Relaxed structures from a DFT study of N on O's site next to Ta on Hf's site in HfO2 (Pca21)

They can include metastable forms and reference structures, such as a clean host or a free molecule. Learned potentials proposed many of the starting structures, and made any amorphous part.

A periodic cell (Hf47NO95Ta, charge -1, net moment 1 μB), relaxed in DD-r2SCAN (21.2% exact exchange):
144
Lattice="-5.2256 -10.0338 5.043 -5.2256 5.0169 -10.086 5.2256 -5.0169 -10.086" pbc="T T T"
Hf -0.171 -1.165 -17.642
O -1.394 -4.811 -16.388
O -1.397 0.194 -16.386
O -0.695 -2.152 -15.813
Ta -4.982 -8.897 -15.11
Hf -2.443 -6.168 -15.128
Hf 0.175 -3.848 -15.123
Hf -2.442 -1.163 -15.119
O -3.831 -5.208 -13.866
O -1.215 -4.81 -13.858
O -3.829 -0.19 -13.862
O -1.213 0.194 -13.863
O -4.521 -7.893 -13.358
O -1.928 -7.169 -13.313
O -4.529 -2.858 -13.309
O 0.698 -2.859 -13.308
O -1.922 -2.151 -13.3
Hf -2.781 -8.874 -12.603
Hf -5.39 -6.191 -12.61
Hf -0.174 -6.189 -12.604
Hf 2.453 -3.857 -12.598
Hf -2.783 -3.845 -12.599
Hf -0.166 -1.17 -12.601
Hf -2.789 1.18 -12.593
O -4.013 -10.222 -11.319
O -1.4 -9.839 -11.344
O -4.013 -5.21 -11.347
O 1.201 -5.21 -11.344
O 3.798 -4.856 -11.348
O -1.404 -4.826 -11.341
O -4.012 -0.201 -11.345
O -1.396 0.19 -11.348
O -3.318 -7.868 -10.803
O -5.916 -7.181 -10.805
O -0.704 -7.178 -10.79
O -3.309 -2.863 -10.785
O 1.909 -2.865 -10.789
O -5.921 -2.164 -10.791
O -0.698 -2.159 -10.79
O -3.303 2.136 -10.768
Hf -2.44 -11.206 -10.074
Hf -5.056 -8.865 -10.072
Hf 0.169 -8.872 -10.079
Hf -2.445 -6.19 -10.081
Hf 2.788 -6.185 -10.082
Hf -5.062 -3.851 -10.078
Hf 0.167 -3.85 -10.083
Hf -2.447 -1.166 -10.084
Hf -5.059 1.166 -10.077
O -3.823 -10.224 -8.815
O -1.209 -9.848 -8.815
O -3.826 -5.209 -8.826
O 1.394 -5.21 -8.824
O -6.442 -4.838 -8.836
O -1.216 -4.826 -8.823
O 4.013 -4.807 -8.823
O -3.829 -0.205 -8.822
O -6.445 0.199 -8.823
O -1.217 0.192 -8.832
O -1.917 -12.193 -8.266
O -4.52 -7.873 -8.269
O 0.698 -7.868 -8.27
O -7.137 -7.177 -8.277
O -1.914 -7.177 -8.27
O 3.306 -7.161 -8.256
O -4.528 -2.865 -8.264
O 0.702 -2.86 -8.273
O -1.913 -2.161 -8.276
O -7.131 -2.15 -8.265
O -4.547 2.137 -8.25
Hf -2.775 -8.871 -7.553
Hf 2.443 -8.858 -7.561
Hf -5.394 -6.181 -7.559
Hf -0.165 -6.18 -7.56
Hf 2.45 -3.852 -7.566
Hf -2.779 -3.847 -7.56
Hf -5.401 -1.172 -7.558
Hf -0.168 -1.168 -7.572
Hf -2.785 1.175 -7.563
Hf -0.154 -11.229 -7.543
Hf -8.045 -3.879 -7.539
O -4.01 -10.226 -6.305
O 1.209 -10.188 -6.307
O -1.398 -9.854 -6.294
N -9.242 -5.166 -6.275
O -3.992 -5.216 -6.305
O 1.217 -5.205 -6.3
O -6.576 -4.789 -6.311
O -1.391 -4.82 -6.302
O -4.007 -0.192 -6.299
O -1.392 0.191 -6.311
O -0.691 -12.23 -5.767
O -5.935 -7.167 -5.761
O -0.701 -7.175 -5.756
O -3.309 -2.859 -5.752
O -8.562 -2.764 -5.799
O -0.693 -2.157 -5.759
O -3.31 -7.876 -5.747
O 1.916 -7.864 -5.74
O 1.92 -2.862 -5.745
O -5.911 -2.137 -5.727
O -3.308 2.157 -5.741
Hf -7.707 -6.142 -5.07
Hf -2.429 -11.227 -5.042
Hf -5.064 -8.857 -5.048
Hf 0.167 -8.857 -5.039
Hf -2.444 -6.18 -5.04
Hf -5.054 -3.844 -5.044
Hf 0.172 -3.835 -5.027
Hf -2.435 -1.171 -5.03
O -3.828 -10.229 -3.798
O -1.208 -9.85 -3.785
O -3.833 -5.207 -3.784
O -6.46 -4.815 -3.79
O -1.216 -4.83 -3.782
O -3.83 -0.195 -3.778
O -1.214 0.205 -3.784
O -9.069 -5.257 -3.707
O -1.917 -12.182 -3.213
O -4.531 -7.876 -3.236
O -7.149 -7.173 -3.214
O -1.911 -7.183 -3.24
O -4.542 -2.865 -3.219
O 0.698 -2.857 -3.216
O -1.931 -2.17 -3.243
Hf -2.782 -8.872 -2.534
Hf -5.41 -6.189 -2.526
Hf -0.174 -6.185 -2.514
Hf -2.782 -3.842 -2.511
Hf -0.14 -1.129 -2.481
O -4.002 -10.232 -1.284
O -1.391 -9.845 -1.273
O -4.022 -5.214 -1.258
O -1.407 -4.843 -1.259
O -3.306 -7.88 -0.734
O -5.927 -7.175 -0.714
O -3.321 -2.858 -0.704
O -0.722 -2.193 -0.7
Hf -2.44 -11.201 -0.006
Hf -5.054 -8.869 -0.015
Hf -2.451 -6.202 0.019
O -3.834 -10.228 1.22
O -3.823 -5.198 1.263
O -4.513 -7.851 1.751

A periodic cell (Hf47NO95Ta, charge +1, net moment 1 μB), relaxed in r2SCAN:
144
Lattice="-5.2462 -10.0603 5.0588 -5.2462 5.0301 -10.1176 5.2462 -5.0301 -10.1176" pbc="T T T"
Hf -0.163 -1.174 -17.71
O -1.417 -4.786 -16.427
O -1.442 0.176 -16.412
N -3.29 -2.754 -15.852
O -0.736 -2.107 -15.813
Hf -2.452 -6.197 -15.177
Hf 0.168 -3.859 -15.165
Ta -2.424 -1.091 -15.17
O -3.838 -5.22 -13.911
O -1.223 -4.826 -13.904
O -3.77 -0.214 -13.932
O -1.205 0.191 -13.922
O -4.546 -7.895 -13.352
O -1.926 -7.191 -13.356
O -1.958 -2.132 -13.433
O -4.581 -2.899 -13.299
O 0.689 -2.866 -13.345
Hf -2.792 -8.886 -12.648
Hf -5.414 -6.204 -12.64
Hf -0.174 -6.203 -12.645
Hf 2.455 -3.859 -12.639
Hf -2.8 -3.848 -12.649
Hf -0.156 -1.168 -12.645
Hf -2.784 1.192 -12.623
O -4.047 -10.242 -11.377
O -1.412 -9.866 -11.378
O -4.023 -5.227 -11.382
O 1.216 -5.227 -11.378
O -1.409 -4.831 -11.382
O 3.843 -4.836 -11.373
O -4.033 -0.189 -11.391
O -1.402 0.192 -11.387
O -0.712 -2.174 -10.856
O -3.312 -7.892 -10.821
O -5.95 -7.205 -10.833
O -0.696 -7.191 -10.823
O -3.322 -2.859 -10.83
O 1.92 -2.869 -10.817
O -5.951 -2.164 -10.812
O -3.321 2.166 -10.818
Hf -2.453 -11.232 -10.112
Hf -5.047 -8.863 -10.104
Hf 0.163 -8.893 -10.123
Hf -2.447 -6.192 -10.117
Hf 2.795 -6.206 -10.114
Hf -5.074 -3.862 -10.119
Hf 0.163 -3.861 -10.123
Hf -2.454 -1.168 -10.115
Hf -5.083 1.17 -10.118
O -3.839 -5.221 -8.851
O -6.465 -4.835 -8.853
O -1.218 -4.835 -8.853
O -3.841 -0.19 -8.855
O -6.464 0.188 -8.853
O -1.218 0.197 -8.854
O -3.833 -10.251 -8.844
O -1.215 -9.862 -8.846
O 1.402 -5.226 -8.84
O 4.032 -4.83 -8.831
O -1.928 -12.224 -8.293
O -4.538 -7.891 -8.293
O 0.711 -7.895 -8.292
O -7.163 -7.195 -8.299
O -1.912 -7.19 -8.288
O 3.345 -7.202 -8.317
O -4.544 -2.862 -8.297
O 0.693 -2.874 -8.288
O -7.175 -2.158 -8.283
O -1.92 -2.164 -8.302
O -4.558 2.162 -8.285
Hf -0.169 -11.234 -7.583
Hf -2.783 -8.886 -7.58
Hf 2.458 -8.895 -7.631
Hf -5.41 -6.19 -7.583
Hf -0.169 -6.208 -7.595
Hf -8.042 -3.859 -7.585
Hf -2.788 -3.857 -7.586
Hf 2.446 -3.842 -7.603
Hf -5.413 -1.176 -7.587
Hf -0.174 -1.168 -7.586
Hf -2.797 1.173 -7.586
O -4.031 -10.253 -6.321
O 1.221 -10.233 -6.322
O -1.408 -9.87 -6.316
O 1.277 -5.291 -6.28
O -9.271 -5.225 -6.319
O -4.015 -5.225 -6.321
O -6.642 -4.827 -6.322
O -1.375 -4.835 -6.322
O -4.035 -0.189 -6.32
O -1.412 0.193 -6.32
O -0.698 -12.222 -5.762
O -3.306 -7.896 -5.757
O -5.943 -7.193 -5.771
O -0.663 -7.206 -5.769
O -8.568 -2.862 -5.764
O -3.317 -2.865 -5.77
O 1.923 -2.881 -5.772
O -0.696 -2.166 -5.76
O -5.94 -2.144 -5.761
O -3.352 2.182 -5.772
Hf 0.173 -13.916 -5.056
Hf -2.458 -11.236 -5.057
Hf -5.073 -8.883 -5.054
Hf -7.693 -6.195 -5.056
Hf -2.441 -6.199 -5.051
Hf -5.07 -3.851 -5.056
Hf 0.172 -3.849 -5.052
Hf -2.456 -1.171 -5.054
Hf 0.145 -8.913 -5.036
O -3.846 -10.262 -3.79
O -1.229 -9.878 -3.783
O -9.089 -5.23 -3.788
O -3.827 -5.221 -3.797
O -1.186 -4.852 -3.788
O -6.46 -4.834 -3.792
O -3.847 -0.185 -3.795
O -1.221 0.193 -3.787
O -1.925 -12.228 -3.238
O -4.55 -7.898 -3.235
O -7.175 -7.193 -3.237
O -1.93 -7.199 -3.235
O -4.544 -2.863 -3.236
O 0.7 -2.885 -3.235
O -1.921 -2.169 -3.239
Hf -2.8 -8.894 -2.523
Hf -5.419 -6.205 -2.527
Hf -0.176 -6.226 -2.505
Hf -2.79 -3.859 -2.523
Hf -0.169 -1.174 -2.526
O -4.031 -10.261 -1.259
O -1.406 -9.869 -1.259
O -4.036 -5.225 -1.267
O -1.413 -4.841 -1.258
O -3.327 -7.902 -0.705
O -5.954 -7.199 -0.708
O -3.321 -2.871 -0.702
O -0.697 -2.166 -0.714
Hf -2.456 -11.232 0.001
Hf -5.081 -8.89 0.006
Hf -2.462 -6.21 0.003
O -3.843 -10.264 1.269
O -3.851 -5.235 1.257
O -4.551 -7.9 1.824

A periodic cell (Hf47NO95Ta), relaxed in r2SCAN:
144
Lattice="-5.2462 -10.0603 5.0588 -5.2462 5.0301 -10.1176 5.2462 -5.0301 -10.1176" pbc="T T T"
Hf -0.152 -1.152 -17.686
O -1.415 -4.849 -16.436
O -1.417 0.215 -16.413
O -0.725 -2.188 -15.886
Hf -2.459 -6.214 -15.161
Hf 0.167 -3.861 -15.177
Hf -2.452 -1.181 -15.177
O -1.149 0.213 -13.955
O -3.843 -5.216 -13.905
O -1.222 -4.825 -13.905
O -3.818 -0.181 -13.907
O -4.532 -7.876 -13.391
O -4.541 -2.858 -13.357
O 0.694 -2.864 -13.354
O -1.934 -7.183 -13.328
O -1.927 -2.137 -13.341
Hf -5.4 -6.207 -12.657
Hf -2.82 -8.916 -12.625
Hf -0.178 -6.205 -12.642
Hf 2.452 -3.855 -12.646
Hf -2.79 -3.849 -12.646
Hf -0.158 -1.172 -12.639
Hf -2.794 1.182 -12.638
O -1.381 -9.848 -11.385
O -4.031 -5.227 -11.377
O 1.215 -5.223 -11.378
O -1.405 -4.822 -11.377
O 3.84 -4.834 -11.379
O -4.032 -0.195 -11.377
O -1.406 0.193 -11.399
N -4.076 -10.192 -11.332
O -3.352 -7.876 -10.777
O -5.911 -7.304 -10.825
O -0.704 -7.186 -10.809
O -3.321 -2.867 -10.82
O 1.924 -2.864 -10.821
O -5.951 -2.18 -10.838
O -0.695 -2.157 -10.818
O -3.322 2.162 -10.828
Ta -5.037 -8.94 -10.155
Hf -2.473 -11.208 -10.138
Hf 0.172 -8.888 -10.117
Hf -2.446 -6.184 -10.107
Hf 2.795 -6.203 -10.107
Hf -5.074 -3.859 -10.111
Hf 0.172 -3.857 -10.116
Hf -2.453 -1.169 -10.117
Hf -5.079 1.175 -10.108
O -1.225 -9.857 -8.853
O -6.452 -4.851 -8.853
O -1.216 0.195 -8.859
O -3.845 -10.235 -8.831
O -3.837 -5.221 -8.846
O 1.403 -5.221 -8.849
O -1.216 -4.827 -8.845
O 4.03 -4.825 -8.842
O -3.84 -0.194 -8.849
O -6.464 0.19 -8.849
O -4.553 -7.912 -8.364
O -1.937 -12.215 -8.286
O 0.689 -7.9 -8.29
O -7.171 -7.193 -8.29
O -1.932 -7.179 -8.283
O 3.304 -7.192 -8.293
O -4.549 -2.866 -8.295
O 0.702 -2.862 -8.293
O -7.167 -2.173 -8.303
O -1.927 -2.16 -8.293
O -4.548 2.167 -8.294
Hf -0.179 -11.234 -7.591
Hf -2.785 -8.879 -7.585
Hf 2.453 -8.887 -7.582
Hf -5.404 -6.215 -7.593
Hf -0.168 -6.201 -7.584
Hf -8.038 -3.861 -7.592
Hf -2.793 -3.852 -7.58
Hf 2.453 -3.855 -7.588
Hf -5.42 -1.173 -7.581
Hf -0.171 -1.17 -7.586
Hf -2.799 1.178 -7.585
O -4.026 -10.251 -6.314
O 1.209 -10.258 -6.318
O -1.409 -9.861 -6.318
O -9.273 -5.228 -6.332
O -4.03 -5.226 -6.321
O 1.218 -5.226 -6.319
O -6.648 -4.84 -6.329
O -1.405 -4.832 -6.316
O -4.032 -0.198 -6.322
O -1.408 0.194 -6.325
O -0.7 -12.223 -5.767
O -3.333 -7.882 -5.788
O 1.916 -7.897 -5.764
O -5.943 -7.203 -5.78
O -0.701 -7.193 -5.764
O -8.565 -2.87 -5.78
O -3.323 -2.866 -5.762
O 1.923 -2.862 -5.768
O -5.947 -2.167 -5.757
O -0.699 -2.164 -5.766
O -3.323 2.158 -5.761
Hf 0.171 -13.92 -5.064
Hf -2.45 -11.234 -5.055
Hf -5.073 -8.889 -5.053
Hf 0.168 -8.889 -5.06
Hf -7.695 -6.199 -5.064
Hf -2.451 -6.201 -5.057
Hf -5.079 -3.861 -5.054
Hf 0.171 -3.857 -5.056
Hf -2.456 -1.169 -5.057
O -3.833 -10.252 -3.789
O -1.21 -9.866 -3.786
O -9.086 -5.229 -3.81
O -3.837 -5.223 -3.792
O -6.467 -4.841 -3.796
O -1.209 -4.838 -3.789
O -3.843 -0.197 -3.791
O -1.217 0.196 -3.793
O -1.919 -12.221 -3.228
O -4.538 -7.897 -3.239
O -7.166 -7.197 -3.244
O -1.923 -7.2 -3.24
O -4.551 -2.87 -3.23
O 0.699 -2.862 -3.237
O -1.926 -2.165 -3.238
Hf -2.787 -8.895 -2.519
Hf -5.414 -6.201 -2.529
Hf -0.168 -6.202 -2.526
Hf -2.793 -3.857 -2.524
Hf -0.175 -1.171 -2.528
O -4.033 -10.255 -1.262
O -1.402 -9.92 -1.255
O -4.021 -5.231 -1.262
O -1.405 -4.837 -1.259
O -3.317 -7.904 -0.705
O -5.95 -7.19 -0.716
O -3.323 -2.865 -0.707
O -0.7 -2.164 -0.709
Hf -2.458 -11.247 0.013
Hf -5.083 -8.882 -0.004
Hf -2.454 -6.202 0.002
O -3.835 -10.26 1.257
O -3.842 -5.226 1.267
O -4.551 -7.899 1.818

A periodic cell (Hf47NO95Ta, charge -1, net moment 1 μB), relaxed in r2SCAN:
144
Lattice="-5.2462 -10.0603 5.0588 -5.2462 5.0301 -10.1176 5.2462 -5.0301 -10.1176" pbc="T T T"
Hf -0.174 -1.169 -17.699
O -1.403 -4.819 -16.439
O -1.407 0.197 -16.439
O -0.696 -2.157 -15.86
Ta -4.986 -8.92 -15.152
Hf -2.45 -6.179 -15.179
Hf 0.177 -3.857 -15.173
Hf -2.451 -1.165 -15.168
O -3.842 -5.225 -13.907
O -1.215 -4.819 -13.9
O -3.839 -0.191 -13.903
O -1.213 0.197 -13.906
O -4.539 -7.913 -13.399
O -1.934 -7.191 -13.361
O -4.548 -2.865 -13.35
O 0.7 -2.865 -13.35
O -1.932 -2.156 -13.34
Hf -5.411 -6.205 -12.651
Hf -2.794 -8.897 -12.648
Hf -0.177 -6.206 -12.647
Hf -2.795 -3.854 -12.641
Hf 2.462 -3.869 -12.64
Hf -0.167 -1.173 -12.643
Hf -2.802 1.185 -12.634
O -1.41 -9.864 -11.377
O -4.034 -5.224 -11.38
O 1.199 -5.226 -11.378
O 3.806 -4.87 -11.386
O -1.415 -4.838 -11.375
O -4.033 -0.202 -11.378
O -1.407 0.194 -11.382
O -4.034 -10.251 -11.35
O -3.329 -7.887 -10.839
O -5.937 -7.201 -10.838
O -0.705 -7.198 -10.825
O -3.321 -2.869 -10.818
O 1.92 -2.872 -10.823
O -5.943 -2.17 -10.825
O -0.699 -2.165 -10.824
O -3.316 2.148 -10.802
Hf -2.448 -11.235 -10.107
Hf -5.074 -8.888 -10.105
Hf 0.169 -8.897 -10.113
Hf -2.454 -6.207 -10.115
Hf 2.797 -6.202 -10.118
Hf -5.081 -3.86 -10.111
Hf 0.167 -3.86 -10.117
Hf -2.455 -1.169 -10.119
Hf -5.078 1.17 -10.109
O -3.836 -5.224 -8.851
O 1.405 -5.225 -8.85
O -6.463 -4.849 -8.861
O 4.037 -4.816 -8.859
O -1.217 0.194 -8.858
O -3.832 -10.252 -8.839
O -1.208 -9.873 -8.838
O -1.216 -4.837 -8.849
O -3.839 -0.208 -8.848
O -6.468 0.201 -8.85
O -1.925 -12.226 -8.288
O -4.539 -7.893 -8.294
O 0.7 -7.887 -8.299
O -7.166 -7.196 -8.302
O -1.923 -7.198 -8.296
O 3.316 -7.179 -8.283
O -4.547 -2.872 -8.289
O 0.703 -2.866 -8.3
O -7.16 -2.158 -8.293
O -1.921 -2.168 -8.302
O -4.568 2.139 -8.272
Hf -0.153 -11.263 -7.565
Hf -2.785 -8.896 -7.577
Hf 2.451 -8.879 -7.588
Hf -5.416 -6.197 -7.585
Hf -0.167 -6.197 -7.586
Hf -8.078 -3.887 -7.568
Hf -2.791 -3.857 -7.586
Hf 2.458 -3.863 -7.593
Hf -5.423 -1.175 -7.586
Hf -0.169 -1.171 -7.598
Hf -2.797 1.178 -7.588
O -4.032 -10.254 -6.321
O 1.208 -10.21 -6.326
O -1.409 -9.886 -6.309
N -9.285 -5.177 -6.285
O -4.015 -5.231 -6.322
O 1.216 -5.22 -6.318
O -6.609 -4.797 -6.329
O -1.402 -4.831 -6.319
O -4.027 -0.195 -6.317
O -1.402 0.192 -6.329
O -0.683 -12.271 -5.772
O -3.321 -7.896 -5.764
O 1.925 -7.882 -5.757
O -5.957 -7.185 -5.778
O -0.703 -7.197 -5.776
O -3.32 -2.866 -5.769
O 1.93 -2.869 -5.762
O -8.597 -2.758 -5.829
O -0.694 -2.164 -5.777
O -3.318 2.163 -5.757
O -5.934 -2.142 -5.748
Hf -2.439 -11.259 -5.057
Hf -5.084 -8.879 -5.066
Hf 0.167 -8.879 -5.056
Hf -7.735 -6.154 -5.085
Hf -2.454 -6.195 -5.058
Hf -5.074 -3.853 -5.062
Hf 0.173 -3.845 -5.044
Hf -2.445 -1.174 -5.049
O -3.838 -10.258 -3.807
O -1.208 -9.874 -3.793
O -3.844 -5.223 -3.794
O -6.481 -4.828 -3.799
O -1.216 -4.842 -3.792
O -3.841 -0.198 -3.788
O -1.214 0.207 -3.796
O -9.107 -5.287 -3.71
O -1.939 -2.177 -3.253
O -1.925 -12.216 -3.222
O -4.55 -7.897 -3.246
O -7.177 -7.195 -3.224
O -1.92 -7.203 -3.25
O -4.561 -2.872 -3.23
O 0.698 -2.862 -3.225
Hf -2.793 -8.895 -2.544
Hf -5.432 -6.206 -2.536
Hf -0.175 -6.201 -2.523
Hf -2.794 -3.852 -2.522
Hf -0.143 -1.131 -2.49
O -4.022 -10.262 -1.285
O -1.401 -9.869 -1.275
O -4.043 -5.231 -1.26
O -1.418 -4.854 -1.261
O -3.317 -7.901 -0.735
O -5.949 -7.195 -0.716
O -3.333 -2.866 -0.709
O -0.723 -2.198 -0.701
Hf -2.449 -11.231 -0.008
Hf -5.074 -8.894 -0.019
Hf -2.46 -6.218 0.016
O -3.845 -10.259 1.23
O -3.834 -5.215 1.269
O -4.533 -7.874 1.754
